Relaxed structures from a DFT study of Al on C's site next to Be on C's site in C (Fd-3m)

They can include metastable forms and reference structures, such as a clean host or a free molecule. Learned potentials proposed many of the starting structures, and made any amorphous part.

A periodic cell (AlBeC254, charge +1, net moment 2 μB), relaxed in HSE06:
256
Lattice="-7.0907 7.0907 7.0907 7.0907 -7.0907 7.0907 7.0907 7.0907 -7.0907" pbc="T T T"
C 7.874 6.124 -4.351
C 6.173 7.981 -4.394
C 4.423 9.75 -4.424
C 5.311 5.313 -3.541
C 8.852 5.321 -3.548
C 3.541 7.09 -3.542
C 7.064 7.089 -3.517
C 5.296 8.863 -3.521
C 9.748 2.66 -2.661
C 4.429 4.429 -2.657
C 2.657 6.205 -2.658
C 7.972 4.421 -2.648
C 6.185 6.196 -2.635
C 4.419 7.976 -2.645
C 7.094 1.772 -1.772
C 5.323 3.546 -1.774
C 8.863 3.543 -1.77
C 3.547 5.322 -1.772
C 7.089 5.316 -1.765
C 1.771 7.09 -1.772
C 5.308 7.092 -1.76
C 3.539 8.861 -1.766
C 9.748 0.886 -0.886
C 0.917 2.685 -0.912
C 4.442 2.662 -0.89
C 7.978 2.657 -0.884
C 11.518 2.662 -0.889
C 2.667 4.44 -0.886
C 6.206 4.431 -0.882
C 0.886 6.205 -0.886
C 4.429 6.206 -0.879
C 2.655 7.976 -0.882
C 6.203 7.977 -0.88
C 4.432 9.745 -0.884
C 2.667 11.498 -0.906
C 7.093 0.001 0.001
C 1.889 1.809 -0.036
C 5.326 1.775 -0.003
C 8.864 1.772 0.001
C 12.388 1.768 0.005
C 7.094 3.545 0.001
C 0.004 3.565 0.005
C 3.569 3.567 0
C 1.775 5.322 0
C 5.324 5.324 0.003
C 0 7.09 0.001
C 3.543 7.092 0.004
C 1.771 8.861 0.001
C 3.547 10.629 -0.002
C 1.774 12.38 -0.026
Be 0.311 1.462 0.311
C 6.207 -0.886 0.886
C 9.747 -0.887 0.889
C 4.444 0.888 0.884
C 7.978 0.886 0.887
C 11.515 0.881 0.892
C -0.912 2.685 0.918
C 2.697 2.69 0.882
C 6.21 2.66 0.887
C 9.748 2.659 0.886
C 0.892 4.439 0.892
C 4.445 4.444 0.887
C 7.979 4.432 0.886
C -0.886 6.205 0.886
C 2.66 6.206 0.889
C 6.208 6.208 0.888
C 0.886 7.976 0.887
C 4.431 7.977 0.889
C 2.659 9.746 0.886
C 0.884 11.509 0.884
Al 1.422 0.35 1.423
C 7.091 -1.772 1.773
C 5.321 0.002 1.771
C 8.862 0 1.773
C 12.402 -0.005 1.778
C 3.573 1.799 1.774
C 7.093 1.771 1.772
C 10.632 1.773 1.776
C 8.864 3.545 1.772
C 1.777 3.552 1.778
C 5.331 3.555 1.772
C 0 5.322 1.776
C 3.549 5.322 1.774
C 7.094 5.32 1.772
C -1.772 7.09 1.772
C 1.773 7.091 1.773
C 5.319 7.092 1.773
C 0.001 8.861 1.772
C 3.545 8.863 1.773
C 1.771 10.633 1.771
C -0.027 12.38 1.774
C -0.037 1.809 1.89
C 6.203 -2.657 2.658
C 9.748 -2.66 2.658
C 4.427 -0.878 2.651
C 7.977 -0.885 2.658
C 11.517 -0.89 2.663
C 6.207 0.887 2.659
C 9.747 0.884 2.66
C 2.739 0.989 2.74
C 0.882 2.69 2.697
C 4.456 2.678 2.667
C 7.978 2.655 2.656
C -0.887 4.44 2.667
C 2.662 4.437 2.663
C 6.211 4.434 2.658
C 9.749 4.431 2.658
C -2.659 6.205 2.658
C 0.888 6.206 2.66
C 4.432 6.206 2.658
C -0.883 7.976 2.656
C 2.658 7.977 2.658
C 0.886 9.746 2.659
C -0.906 11.498 2.667
C 2.651 11.526 2.651
C 3.542 -3.541 3.542
C 7.091 -3.543 3.543
C 5.314 -1.769 3.542
C 8.863 -1.77 3.542
C 3.542 0.011 3.543
C 7.091 0 3.545
C 5.325 1.774 3.548
C 8.862 1.769 3.544
C 7.093 3.539 3.539
C 10.632 3.545 3.547
C -1.772 5.322 3.547
C 1.773 5.322 3.549
C 5.318 5.317 3.541
C 8.864 5.315 3.542
C -3.542 7.09 3.542
C 0.004 7.092 3.544
C 3.542 7.091 3.542
C 7.091 7.088 3.541
C -1.767 8.861 3.539
C 1.773 8.863 3.545
C 5.316 8.863 3.543
C -0.002 10.629 3.548
C 1.774 1.799 3.574
C 0 3.567 3.569
C 3.55 3.552 3.55
C 6.202 -4.429 4.428
C 4.428 -2.656 4.428
C 7.978 -2.652 4.425
C 2.651 -0.878 4.428
C 6.203 -0.885 4.43
C 0.884 0.888 4.445
C 4.442 0.891 4.442
C 7.977 0.884 4.432
C -0.89 2.662 4.442
C 6.209 2.657 4.433
C 9.748 2.652 4.429
C -2.657 4.429 4.429
C 0.887 4.444 4.445
C 4.434 4.434 4.434
C 7.977 4.418 4.419
C -0.88 6.206 4.429
C 2.658 6.206 4.432
C 6.204 6.196 4.423
C -2.646 7.976 4.419
C 0.888 7.977 4.432
C 4.425 7.976 4.425
C -4.424 9.75 4.423
C -0.885 9.745 4.433
C 2.667 2.678 4.456
C 5.317 -3.544 5.317
C 8.877 -3.528 5.301
C 3.542 -1.769 5.314
C 7.091 -1.771 5.316
C 1.771 0.002 5.321
C 5.32 0 5.321
C -0.003 1.775 5.326
C 3.547 1.774 5.325
C 7.091 1.769 5.318
C -1.774 3.546 5.324
C 5.317 3.54 5.317
C 8.862 3.532 5.308
C 1.771 3.555 5.331
C -3.541 5.313 5.312
C 0.003 5.324 5.324
C 3.541 5.317 5.319
C 7.09 5.294 5.297
C -1.76 7.092 5.308
C 1.773 7.092 5.319
C 5.301 7.077 5.301
C -3.522 8.863 5.297
C 3.543 8.863 5.316
C 2.657 -2.657 6.203
C 6.202 -2.655 6.202
C 0.886 -0.886 6.208
C 4.43 -0.885 6.203
C 2.659 0.887 6.208
C 6.206 0.885 6.206
C 0.886 2.66 6.21
C 4.432 2.657 6.209
C 7.977 2.653 6.203
C -0.882 4.431 6.206
C 2.657 4.434 6.212
C 6.201 4.421 6.201
C -2.635 6.196 6.185
C 0.887 6.208 6.208
C 4.423 6.196 6.205
C 7.973 6.167 6.174
C 6.178 7.946 6.179
C -4.394 7.981 6.174
C -0.881 7.977 6.203
C 3.543 -3.543 7.092
C 1.773 -1.772 7.091
C 5.316 -1.771 7.092
C 0.001 0.001 7.094
C 3.545 0 7.091
C -1.773 1.772 7.094
C 1.771 1.771 7.094
C 5.318 1.769 7.092
C 0.001 3.545 7.094
C 3.539 3.539 7.094
C 7.088 3.537 7.088
C -1.766 5.316 7.089
C 1.771 5.32 7.095
C 5.296 5.294 7.091
C 7.054 6.974 7.055
C -3.517 7.089 7.064
C 3.541 7.088 7.091
C -4.351 6.124 7.874
C 4.425 -2.652 7.979
C 2.658 -0.885 7.977
C 0.886 0.886 7.978
C 4.431 0.884 7.977
C -0.885 2.657 7.978
C 2.655 2.655 7.978
C 6.203 2.653 7.977
C -2.649 4.421 7.972
C 0.886 4.432 7.979
C 4.419 4.418 7.978
C 6.173 6.167 7.973
C 5.301 -3.528 8.878
C 3.542 -1.77 8.864
C 1.773 0 8.863
C 0 1.772 8.864
C 3.543 1.769 8.863
C -1.77 3.543 8.864
C 1.771 3.544 8.864
C 5.308 3.532 8.862
C -3.548 5.321 8.853
C 3.541 5.315 8.864
C 0.888 -0.887 9.748
C -0.886 0.886 9.749
C 2.66 0.884 9.748
C -2.661 2.66 9.749
C 0.886 2.659 9.749
C 4.429 2.652 9.748
C 1.775 1.773 10.632
C 3.547 3.545 10.632
C 2.662 -0.89 11.517
C 0.892 0.881 11.515
C 1.777 -0.005 12.402
C 0.004 1.768 12.389

A periodic cell (AlBeC254, net moment 1 μB), relaxed in r2SCAN:
256
Lattice="-7.1201 7.1201 7.1201 7.1201 -7.1201 7.1201 7.1201 7.1201 -7.1201" pbc="T T T"
C 7.114 5.343 -5.343
C 5.337 7.113 -5.332
C 7.987 6.251 -4.455
C 6.231 4.45 -4.449
C 4.449 6.224 -4.445
C 6.222 8.013 -4.447
C 4.447 9.789 -4.447
C 3.56 3.559 -3.56
C 7.123 3.561 -3.558
C 5.339 5.338 -3.559
C 3.559 7.118 -3.558
C 7.106 7.131 -3.561
C 5.335 8.902 -3.559
C 3.559 10.68 -3.559
C 6.231 2.67 -2.67
C 4.45 4.449 -2.67
C 8.007 4.449 -2.67
C 2.67 6.229 -2.67
C 6.226 6.23 -2.671
C 4.447 8.009 -2.67
C 2.67 9.791 -2.67
C 9.746 2.589 -2.561
C 7.114 1.777 -1.777
C 1.782 3.557 -1.781
C 5.339 3.561 -1.782
C 3.559 5.339 -1.781
C 7.116 5.34 -1.78
C 1.781 7.121 -1.78
C 5.337 7.119 -1.781
C 3.559 8.9 -1.78
C 1.78 10.68 -1.781
C 10.66 1.734 -1.734
C 8.872 3.542 -1.745
C 11.572 2.626 -0.857
C 0.896 2.663 -0.891
C 4.449 2.674 -0.895
C 7.987 2.665 -0.868
C 2.67 4.45 -0.891
C 6.226 4.449 -0.889
C 9.75 4.451 -0.861
C 0.891 6.231 -0.889
C 4.448 6.227 -0.892
C 8 6.232 -0.887
C 2.67 8.011 -0.889
C 6.228 8.009 -0.895
C 0.891 9.791 -0.888
C 1.782 1.781 -0.003
C 5.337 1.787 -0.007
C 8.894 1.771 0.011
C 12.458 1.755 0.023
C 0.014 3.548 0.015
C 3.559 3.561 -0.002
C 7.106 3.558 0.012
C 10.675 3.553 0.007
C 1.781 5.339 0.002
C 5.337 5.338 -0.001
C 8.877 5.338 0.021
C 0 7.121 0.001
C 3.559 7.116 -0.003
C 7.114 7.12 0
C 1.784 8.904 0.005
C 5.341 8.898 -0.008
C 0 14.235 0
C 0.887 0.894 0.887
C 4.449 0.905 0.874
C 8.007 0.887 0.894
C 11.569 0.873 0.905
C -0.891 2.661 0.899
C 2.67 2.672 0.889
C 6.222 2.672 0.894
C 9.786 2.665 0.897
C 0.895 4.448 0.896
C 4.447 4.45 0.89
C 7.996 4.449 0.903
C -0.889 6.231 0.893
C 2.67 6.231 0.892
C 6.228 6.225 0.889
C 0.894 8.014 0.894
C 4.453 7.999 0.879
C -0.886 9.791 0.893
C 2.677 9.801 0.895
C 0.884 11.572 0.881
C 3.541 -1.735 1.735
C 1.774 0.01 1.772
C 5.337 0.023 1.755
C 8.902 -0.003 1.781
C -0.002 1.78 1.783
C 3.558 1.785 1.776
C 7.118 1.783 1.78
C 10.678 1.775 1.785
C -1.781 3.557 1.784
C 1.782 3.56 1.783
C 5.335 3.56 1.783
C 8.896 3.558 1.785
C 0.001 5.339 1.782
C 3.559 5.339 1.78
C 7.114 5.336 1.787
C -1.78 7.122 1.782
C 1.784 7.125 1.785
C 5.341 7.112 1.778
C 0.01 8.906 1.786
C 3.572 8.904 1.784
C -1.778 10.679 1.781
C 1.789 10.704 1.781
C 2.626 -2.562 2.588
C 4.452 -0.858 2.626
C 8.016 -0.891 2.663
C 2.666 0.896 2.665
C 6.229 0.899 2.662
C 9.79 0.888 2.673
C 0.889 2.671 2.671
C 4.447 2.672 2.669
C 8.009 2.67 2.672
C -0.891 4.45 2.671
C 2.67 4.45 2.671
C 6.225 4.448 2.674
C 9.788 4.448 2.672
C -2.67 6.23 2.671
C 0.891 6.232 2.672
C 4.449 6.226 2.671
C 8.012 6.223 2.672
C -0.886 8.012 2.672
C 2.677 8.015 2.681
C 6.248 7.984 2.664
C -2.669 9.791 2.671
C 0.907 9.801 2.681
C 5.367 -1.745 3.44
C 1.753 -1.747 3.543
C 7.134 0.015 3.548
C 8.902 -1.782 3.558
C 3.555 0.007 3.554
C 1.776 1.784 3.559
C 5.339 1.784 3.558
C 8.902 1.782 3.561
C -0.001 3.561 3.56
C 3.559 3.56 3.56
C 7.118 3.559 3.561
C -1.781 5.339 3.56
C 1.78 5.339 3.56
C 5.338 5.337 3.562
C 8.901 5.336 3.561
C -3.559 7.12 3.559
C -0.002 7.117 3.563
C 3.561 7.116 3.563
C 7.128 7.107 3.561
C -1.778 8.901 3.56
C 1.789 8.901 3.585
C 5.361 8.872 3.558
Al 3.821 -3.254 3.868
C 8.013 -2.676 4.445
C 6.249 -0.868 4.418
C 0.876 0.902 4.449
C 4.443 0.896 4.444
C 8.015 0.896 4.448
C -0.895 2.673 4.449
C 2.668 2.672 4.448
C -2.671 4.45 4.448
C 0.889 4.45 4.448
C -4.448 6.227 4.448
C -0.892 6.228 4.448
C -2.669 8.011 4.447
C 2.63 -0.862 4.452
C 6.229 2.67 4.45
C 4.449 4.448 4.45
C 8.009 4.448 4.45
C 2.669 6.226 4.452
C 6.23 6.223 4.451
C 0.884 8 4.453
C 4.447 7.994 4.459
Be 4.98 -2.15 4.971
C 7.134 -1.786 5.335
C 1.757 0.021 5.339
C 5.334 0.017 5.335
C -0.006 1.786 5.337
C 3.557 1.783 5.34
C 7.121 1.781 5.34
C -1.782 3.561 5.337
C 1.781 3.56 5.336
C 5.339 3.559 5.34
C -3.56 5.34 5.336
C -0.001 5.338 5.337
C 3.561 5.336 5.34
C 7.119 5.337 5.339
C -5.335 7.115 5.335
C -1.781 7.12 5.336
C 1.777 7.11 5.346
C 5.341 7.11 5.344
C -3.56 8.904 5.333
C 5.367 -3.68 5.376
C 3.44 -1.747 5.374
C 4.42 -0.871 6.25
C 2.662 0.897 6.23
C 6.231 0.892 6.232
C -2.671 2.67 6.226
C 0.892 2.671 6.223
C 4.45 2.67 6.231
C 2.673 4.448 6.227
C 6.228 4.447 6.229
C -4.451 4.452 6.226
C -0.89 4.45 6.223
C -2.671 6.234 6.222
C 0.889 6.224 6.229
C 4.449 6.221 6.235
C 8.009 6.228 6.225
C -4.448 8.017 6.219
C -0.893 8.01 6.227
C 6.232 7.998 6.235
C 6.249 -2.702 6.253
C 2.668 7.975 6.26
C 5.334 -1.786 7.137
C 3.548 0.014 7.135
C 1.778 1.783 7.12
C 5.34 1.782 7.123
C -3.559 3.563 7.116
C 0.009 3.561 7.107
C 3.561 3.559 7.12
C 7.118 3.562 7.117
C -5.343 5.345 7.11
C -1.779 5.343 7.111
C 1.785 5.335 7.116
C 5.339 5.335 7.121
C -3.563 7.137 7.1
C 0 7.12 7.116
C 3.557 7.099 7.138
C 4.443 -2.676 8.017
C 2.662 -0.891 8.018
C 0.891 0.887 8.008
C 4.449 0.896 8.016
C -0.872 2.664 7.984
C 2.671 2.67 8.01
C 0.901 4.449 7.997
C 4.451 4.446 8.012
C -2.673 4.458 7.994
C -0.888 6.234 7.999
C 2.672 6.218 8.018
C 6.227 6.227 8.011
C -4.452 6.26 7.976
C 3.557 -1.781 8.904
C 1.778 -0.001 8.904
C 0.004 1.775 8.896
C 3.56 1.782 8.903
C -1.758 3.558 8.872
C 1.782 3.558 8.897
C 0.018 5.338 8.877
C 3.56 5.333 8.905
C -2.56 2.584 9.703
C 2.671 0.89 9.791
C 0.892 2.667 9.787
C 2.671 4.446 9.791
C -0.866 4.456 9.752
C 1.782 1.777 10.679
C 0.001 3.555 10.676
C 0.901 0.877 11.569
C -0.866 2.632 11.577
C 2.671 2.67 11.567
C 0.018 1.757 12.459

A periodic cell (AlBeC254, net moment 1 μB), relaxed in HSE06:
256
Lattice="-7.0907 7.0907 7.0907 7.0907 -7.0907 7.0907 7.0907 7.0907 -7.0907" pbc="T T T"
C 5.316 7.087 -5.314
C 4.428 6.202 -4.429
C 6.178 7.983 -4.395
C 4.425 9.749 -4.425
C 7.862 6.111 -4.339
C 5.313 5.314 -3.541
C 8.854 5.32 -3.547
C 3.542 7.09 -3.543
C 7.069 7.092 -3.517
C 5.299 8.863 -3.523
C 9.749 2.66 -2.661
C 4.43 4.43 -2.657
C 7.973 4.42 -2.648
C 6.186 6.199 -2.634
C 4.42 7.976 -2.646
C 7.093 1.771 -1.772
C 5.323 3.546 -1.773
C 8.863 3.542 -1.769
C 3.546 5.322 -1.773
C 7.089 5.316 -1.765
C 5.309 7.092 -1.76
C 3.539 8.859 -1.769
C 9.749 0.887 -0.886
C 0.916 2.68 -0.907
C 4.44 2.662 -0.889
C 7.978 2.657 -0.884
C 2.666 4.44 -0.887
C 6.206 4.431 -0.882
C 4.429 6.206 -0.88
C 2.655 7.975 -0.884
C 4.432 9.745 -0.885
C 2.66 11.488 -0.917
C 7.091 0.001 0.002
C 10.634 -0.002 0.001
C 1.891 1.809 -0.036
C 5.32 1.773 0
C 8.863 1.772 0.001
C 12.395 1.768 0.005
C 7.093 3.544 0.001
C 0.005 3.562 0.005
C 3.568 3.567 0.001
C 1.775 5.322 0
C 5.324 5.325 0.003
C 0 7.09 0
C 3.543 7.091 0.003
C 1.771 8.86 0
C 3.547 10.626 -0.006
C 1.79 12.362 -0.047
Be 0.352 1.411 0.361
C 6.202 -0.886 0.886
C 9.748 -0.886 0.89
C 4.432 0.886 0.887
C 7.976 0.886 0.887
C 11.519 0.881 0.891
C -0.907 2.683 0.918
C 2.698 2.689 0.885
C 6.207 2.66 0.887
C 9.749 2.658 0.886
C 0.892 4.438 0.892
C 4.445 4.445 0.887
C 7.979 4.432 0.886
C -0.886 6.205 0.886
C 2.66 6.206 0.888
C 6.208 6.208 0.887
C 0.886 7.975 0.886
C 4.431 7.977 0.888
C 2.659 9.746 0.884
C 0.889 11.507 0.877
Al 1.509 0.317 1.455
C 7.088 -1.771 1.773
C 5.313 0.002 1.771
C 8.862 0 1.773
C 3.571 1.806 1.789
C 7.091 1.771 1.771
C 10.634 1.772 1.775
C 8.863 3.544 1.771
C 1.777 3.552 1.779
C 5.331 3.557 1.774
C 0 5.322 1.775
C 3.548 5.323 1.774
C 7.095 5.321 1.772
C -1.772 7.09 1.771
C 1.773 7.091 1.772
C 5.319 7.092 1.773
C 0.001 8.86 1.771
C 3.544 8.863 1.772
C 1.771 10.632 1.769
C -0.021 12.381 1.771
C -0.031 1.811 1.892
C 4.414 -0.876 2.648
C 2.652 11.527 2.648
C 6.199 -2.656 2.657
C 9.748 -2.659 2.658
C 7.975 -0.885 2.658
C 6.202 0.886 2.658
C 9.748 0.883 2.658
C 2.7 0.994 2.741
C 0.884 2.693 2.703
C 4.453 2.68 2.663
C 7.977 2.654 2.654
C -0.886 4.441 2.667
C 2.662 4.438 2.664
C 6.211 4.435 2.656
C 9.749 4.43 2.656
C 0.889 6.207 2.659
C 4.432 6.206 2.658
C -0.882 7.976 2.655
C 2.658 7.977 2.658
C 0.887 9.746 2.658
C -0.904 11.498 2.665
C 3.54 -3.541 3.541
C 7.089 -3.543 3.543
C 5.308 -1.767 3.539
C 8.862 -1.77 3.542
C 3.536 0.023 3.545
C 7.088 -0.001 3.544
C 5.322 1.776 3.548
C 8.862 1.766 3.54
C 7.093 3.539 3.537
C 10.633 3.543 3.544
C -1.772 5.322 3.545
C 1.773 5.323 3.549
C 5.319 5.318 3.542
C 8.864 5.314 3.54
C 0.004 7.091 3.543
C 3.542 7.091 3.542
C 7.091 7.088 3.541
C -1.767 8.86 3.539
C 1.773 8.863 3.545
C 5.316 8.863 3.543
C -0.001 10.628 3.547
C 1.79 1.82 3.592
C 0.001 3.569 3.57
C 3.55 3.556 3.553
C 6.202 -4.43 4.429
C 4.427 -2.655 4.428
C 7.978 -2.653 4.425
C 2.652 -0.876 4.427
C 6.199 -0.885 4.429
C 9.748 -0.886 4.431
C 0.889 0.896 4.447
C 4.436 0.889 4.44
C 7.975 0.883 4.43
C 9.747 2.647 4.424
C -0.889 2.664 4.443
C 6.207 2.656 4.431
C -2.657 4.429 4.427
C 0.886 4.447 4.448
C 4.434 4.436 4.434
C 7.977 4.415 4.416
C -0.879 6.207 4.428
C 2.658 6.207 4.433
C 6.204 6.196 4.422
C -2.646 7.976 4.419
C 0.888 7.977 4.432
C 4.425 7.975 4.425
C -4.424 9.75 4.424
C -0.885 9.745 4.432
C 2.66 2.69 4.466
C 5.317 -3.544 5.317
C 8.875 -3.53 5.302
C 3.54 -1.768 5.313
C 7.089 -1.771 5.315
C 1.771 0.003 5.322
C 5.319 0.002 5.321
C 8.862 -0.001 5.318
C -0.002 1.777 5.327
C 3.547 1.778 5.328
C 7.091 1.769 5.317
C -1.774 3.546 5.322
C 5.317 3.541 5.317
C 8.864 3.525 5.3
C 1.774 3.563 5.338
C -3.541 5.31 5.307
C 0.002 5.326 5.325
C 3.542 5.319 5.32
C 7.092 5.293 5.294
C -1.76 7.089 5.306
C 1.773 7.092 5.32
C 5.303 7.079 5.302
C -3.523 8.862 5.297
C 3.544 8.863 5.316
C 4.43 -4.43 6.203
C 2.658 -2.658 6.203
C 6.202 -2.656 6.202
C 0.887 -0.885 6.208
C 4.43 -0.885 6.203
C 7.976 -0.886 6.204
C -0.888 0.887 6.211
C 2.659 0.888 6.208
C 6.205 0.884 6.205
C 0.886 2.664 6.213
C 4.432 2.658 6.209
C 7.977 2.651 6.199
C -0.884 4.432 6.207
C 2.656 4.439 6.216
C 6.202 4.421 6.2
C -2.637 6.2 6.183
C 0.886 6.209 6.21
C 4.425 6.198 6.205
C 7.975 6.161 6.171
C 6.184 7.945 6.18
C -4.393 7.979 6.174
C -0.884 7.977 6.203
C 3.544 -3.544 7.091
C 1.773 -1.772 7.091
C 5.316 -1.771 7.091
C 0.001 0.002 7.094
C 3.544 0 7.091
C -1.773 1.772 7.093
C 1.771 1.773 7.094
C 5.318 1.77 7.092
C 0 3.546 7.095
C 3.539 3.541 7.095
C 7.089 3.536 7.087
C -1.769 5.315 7.088
C 1.772 5.323 7.097
C 5.299 5.295 7.091
C 7.06 6.972 7.052
C -3.52 7.074 7.057
C -4.39 6.122 7.869
C 4.425 -2.653 7.979
C 2.658 -0.885 7.977
C 0.886 0.887 7.979
C 4.431 0.885 7.977
C -0.886 2.658 7.979
C 2.655 2.656 7.979
C 6.203 2.653 7.976
C -2.655 4.423 7.975
C 0.885 4.434 7.98
C 4.42 4.419 7.978
C 6.178 6.167 7.971
C -3.554 5.318 8.84
C 5.303 -3.529 8.875
C 3.542 -1.77 8.863
C 1.773 0 8.863
C 0 1.772 8.864
C 3.543 1.769 8.863
C -1.772 3.542 8.861
C 1.771 3.546 8.864
C 5.309 3.533 8.862
C 3.542 5.316 8.864
C 0.889 -0.887 9.747
C 4.432 -0.886 9.748
C -0.886 0.887 9.749
C 2.66 0.885 9.748
C -2.661 2.661 9.748
C 0.885 2.66 9.749
C 4.429 2.652 9.748
C 3.548 -0.001 10.631
C 1.775 1.773 10.632
C 3.546 3.545 10.632
C 2.662 -0.891 11.516
C 0.892 0.881 11.516
C 1.777 -0.006 12.402
C 0.005 1.767 12.392
